First-principles data

Q: What does AM05 give for Ru2CoCu4Al (R3m)?
A: The density of states within about 0.4 eV of the Fermi energy is 0.818 states/eV per atom, the spin polarisation near the Fermi level is -16.97 % and the largest on-site spin moment is 1.597 μ_B.

Q: What does r2SCAN meta-GGA give for the neutral V_{Zn} defect in ZnCuY2As2O2 (P-4m2) (32-atom supercell)?
A: The density of states within about 0.4 eV of the Fermi energy is 0.292 states/eV per atom.

Task: estimate the r2SCAN meta-GGA result for a neutral Fe-on-Al antisite (14-fold site) in ZrFe4Al8 (C2/m) (26-atom cell).
Answer: average nearest-neighbor outward relaxation at the defect site -0.024 Å and maximum host-atom displacement 0.067 Å

Task: estimate the sX-LDA result for a (11-20) slab of CsHSe (R3m) (t_film = 8.4 Å) (remark: doubtful: it includes the strain energy of another functional's geometry).
Answer: E_surf 0.20 J m-2

Q: What does optB88-vdW give for CuCaSb (P6_3/mmc) (remark: doubtful: the average over energy may be far from the value at the Fermi level itself, and can even change the other way)?
A: The density of states within about 0.4 eV of the Fermi energy is 0.210 states/eV per atom.

Q: What does DFT (PBEsol) give for the (100) surface of ScNi2B2C (I4/mmm) (5.0 Å film)?
A: The theoretical band gap Eg is 0.00 eV.
In experiments on bulk ScNi2B2C (I4/mmm), the band gap is 0 eV (a metal, no gap).

Q: What does HSE06 hybrid DFT give for a neutral Ga vacancy (next to 1 N) in Ga2Al2NP3 (P1) (32-atom cell)?
A: The theoretical maximum gap around the Fermi energy is 0.429 eV and the theoretical HOMO-LUMO energy gap ΔEHL is 0.000 eV.

Task: estimate the DFT (PBEsol) result for a (100) slab of InTeS (Cmcm) (t_film = 7.8 Å).
Answer: workfunction 5.13 eV

Q: What does DFT-LDA give for a (001) slab of Mn4UP2 (P4_2/mnm) (t_film = 5.4 Å) (remark: doubtful)?
A: The magnetic moment is 0.76 μB per atom.

Q: What does MACE-MPA-0 (machine-learned potential) give for the neutral V_{Ti} defect (14-fold site) in Ti4N (Cmmm) (30-atom simulation cell, Ti-rich chemical potentials)?
A: The E_f is 2.78 eV.

Q: What does r2SCAN+SOC give for a (100) slab of ZnCu2Au (I4/mmm) (t_film = 3.8 Å)?
A: The workfunction is 4.70 eV.

Task: estimate the r2SCAN+SOC result for a (100) slab of Sc5GeTe5 (C2/m) (t_film = 18.1 Å).
Answer: density of states within about 0.2 eV of the Fermi energy 0.397 states/eV per atom

Task: estimate the HSE06+D3 result for a 2D sheet of PdPt3S8 (R-3m) (2L).
Answer: theoretical direct gap Eg,dir 1.823 eV

Task: estimate the r2SCAN meta-GGA result for InAuTi4C2 (P-6m2).
Answer: ΔHf -0.79 eV/atom

Task: estimate the sX-LDA result for a (10-10) slab of strontium nitride hydride (Sr2NH) (R-3m) (t_film = 5.4 Å).
Answer: ionization potential (IP) 2.58 eV

Q: What does HSE06 hybrid DFT give for a (11-20) slab of HgK2Cs2Sb2 (R-3m) (t_film = 12.2 Å)?
A: The electron affinity (EA) is 1.92 eV.